Calculated properties

Within MACE-MPA-0 (machine-learned potential), IrNb (No. 65) is found to have a lowest zone-center optical phonon frequency (negative if imaginary) of -47.70 cm^-1.
Within DFT-r2SCAN, Bi$_{2}$Mn$_{2}$Sr (No. 139) (at p = 0.5 GPa) is found to have a lowest zone-center optical phonon frequency (negative if imaginary) of 58.38 cm^-1.
Within DFT-r2SCAN, NbV2Ga3 (C2/m) is found to have a lowest zone-center optical phonon frequency (negative if imaginary) of 147.4 cm^-1.
Mg$_{3}$STe$_{2}$ (No. 9) was studied in DFT-PBEsol, where its bulk modulus equals 42 GPa.